DFT results

Q: What does r2SCAN meta-GGA give for Hf2TaGa2 in #127?
A: The Hf 5d electron count per atom (filled states) is 3.1, the centroid of the occupied Hf 5d PDOS (E_F = 0) is -1.77 eV, the Ta 5d electron count per atom (filled states) is 3.9, the centroid of the occupied Ta 5d PDOS (E_F = 0) is -1.33 eV, the Ga 4s electron count per atom (filled states) is 1.0 and the centroid of the occupied Ga 4s PDOS (E_F = 0) is -6.85 eV.

Q: What does r2SCAN meta-GGA give for Mg3Ir2Ga9 in #71?
A: The reflectance at 450 nm is 58 %, the reflectance at 550 nm is 58 %, the reflectance at 633 nm is 60 % and the reflectance at 650 nm is 60 %.

Q: What does r2SCAN+rVV10 give for Rb3DyY2Se6 in #12?
A: The formation energy per atom is -2.04 eV per atom.

Q: What does r2SCAN meta-GGA give for DyMgIn in #189?
A: The partial DOS of Dy 5d states at E_F per eV and Dy atom is 0.26, the partial DOS of In 5s states at E_F per eV and In atom is 0.001 and the partial DOS of In 5p states at E_F per eV and In atom is 0.087.

Task: estimate the r2SCAN meta-GGA result for Na2CaZrO4 in #10.
Answer: d_NN(Zr–O) 2.08 Å, d_NN(Ca–O) 2.31 Å and d_NN(Na–O) 2.40 Å

Q: What does r2SCAN meta-GGA give for Ir-193 Mossbauer data on La3Sc7Ir4 in #12?
A: The average isomer shift relative to Ir metal is 2.43 mm/s.

Q: What does r2SCAN+U+rVV10 shifted to the HSE06 gap give for KBa2MnCl8 in #2?
A: The computed E_onset − E_g is 0.06 eV, the threshold energy for direct absorption of 10 per micrometer is 2.19 eV, the direct absorption coefficient at 589 nm is 1.5 per μm and the maximum theoretical PV efficiency for a 0.5-micrometer-thick absorber (direct absorption only) is 19.4 %.

Q: What does r2SCAN+U+rVV10 give for TlSrTiCl6 in #9?
A: The electron density-of-states effective mass is 8.4 m_0, the electron effective density of states (Nc) at room temperature is 6.1e+20 cm⁻³, the separation between the lowest conduction band and the next one of the same spin is 0.00 eV, the energy offset to the CBM of the other spin channel is 0.59 eV, the hole effective mass is 6.8 m_0 and the valence band DOS mass is 4.1 m_0.

Task: estimate the r2SCAN meta-GGA result for Y2CoInC in #123.
Answer: volume-normalized absorption cross section of a small nanosphere in water (400–700 nm) 17 μm²/μm³ and volume-normalized absorption cross section of a small nanosphere in water (700–1350 nm) 6.9 μm²/μm³

Q: What does r2SCAN meta-GGA give for BaZnSn in #194?
A: The average Bader charge of Ba is 1.28 e, the average Bader charge of Zn is -0.22 e and the average Bader charge of Sn is -1.06 e.

Q: What does r2SCAN+rVV10 give for Ba2UPuS6 in P21/c?
A: The electron effective mass at 19° from the normal to the ab plane is 1.6 m_0, the m_e* along b is 3.2 m_0 and the m_e* (19° from [100]) is 4.3 m_0.

Q: What does r2SCAN meta-GGA give for yttrium orthoaluminate in #26?
A: The average electron effective mass is 1.00 m_0.

Q: What does r2SCAN+U+rVV10 give for MnSn5Br12 in C2/m?
A: The Mn spin moment magnitude (with SOC) is 4.57 Bohr magnetons and the net spin magnetic moment including spin–orbit interaction is 5.00 μB per formula unit.

Q: What does r2SCAN meta-GGA give for BiP2O7 in P21/c?
A: The density of states at the Fermi level with spin-orbit coupling is 0.19 per eV per atom.

Q: What does r2SCAN+rVV10 give for C22H24N6O12Zn2 in P-1?
A: The modulus of rigidity is 10.4 GPa, the E-modulus is 27.2 GPa, the ν is 0.31, the calculated density is 1.92 g/cm3, the bulk modulus under hydrostatic loading is 18.5 GPa and the universal anisotropy factor A_U is 4.8.

Task: estimate the r2SCAN meta-GGA result for LiNpBe2H8 in #164.
Answer: computed E_g (direct) 1.48 eV and computed SOC-corrected band gap 1.03 eV

Q: What does r2SCAN+rVV10 give for Fr3Ca2At2Br5 in #139?
A: The average Bader volume of Fr is 44.9 Å3, the average Bader volume of Ca is 13.6 Å3, the average Bader volume of At is 65.0 Å3 and the average Bader volume of Br is 40.4 Å3.

Task: estimate the r2SCAN meta-GGA result for Cs2Ag2PbF6 in #12.
Answer: average Bader volume of Cs 34.6 Å3, average Bader volume of Ag 21.9 Å3, average Bader volume of Pb 22.0 Å3 and average Bader volume of F 16.4 Å3

Task: estimate the r2SCAN meta-GGA result for Eu2Cu(SO4)2(OH)4 in #14.
Answer: B/G 2.21, longitudinal wave velocity 4.85 km/s, transverse sound velocity 2.58 km/s, v_m 2.88 km/s, T_Debye 385 K and κ_min 1.1 W/(m K)

Q: What does r2SCAN meta-GGA give for CaCu2Ge2 in P4/nmm?
A: The reflection dip wavelength λ_dip is 460 nm and the reflectance R(λ_dip) is 29 %.

Q: What does r2SCAN meta-GGA give for Ca13Y6F43 in #146?
A: The Y 4d electron count per atom (filled states) is 1.0, the occupied Y 4d band center relative to the valence band maximum is -8.55 eV, the F 2p electron count per atom (filled states) is 5.7 and the occupied F 2p band center relative to the valence band maximum is -7.79 eV.

Task: estimate the r2SCAN+U result for CoRh2IrO8 in #10.
Answer: average Bader charge of Co 1.60 e, average Bader charge of Rh 1.70 e, average Bader charge of Ir 2.08 e and average Bader charge of O -0.88 e

Task: estimate the r2SCAN meta-GGA result for Zr2ON2 in #1.
Answer: non-SOC r2SCAN band gap 2.05 eV

Task: estimate the r2SCAN meta-GGA result for Eu2Mg17 in #194.
Answer: net spin moment 0.01 μB/atom